DFT results

Compound; Theory; Remark; Result
cubic ZnTe(100) grown on cubic KCl(100), fit 2; r2SCAN+rVV10; -; "work of separation per unit area 0.333 J m⁻²; minimum atom–atom distance between film and substrate 2.49 Å; interface dipole 1.47 eV"
ScZr/a-Al₂O₃; DFT (r2SCAN); "a learned potential made the glass; this method failed a lab check: effective work function on HfO₂"; WF_eff 3.60 eV